a monoclinic MoTiN2O2(001) slab (space group C2/m) (18.9 Å film) was studied in MACE-MPA-0 (machine-learned potential), where its surface energy γ equals 0.23 J m⁻².